Crystal, Symmetry, Case, Method, Result
Al1 Hf1 Nb1 O6, No. 102, -, r2SCAN+rVV10, theoretical E_gap 2.95 eV
Ag1 Au1 Cl6 Fr2, No. 139, "point defect Ag_i^{0}, 30-atom cell, from the pure elements", DFT-PBEsol, defect formation energy 0.94 eV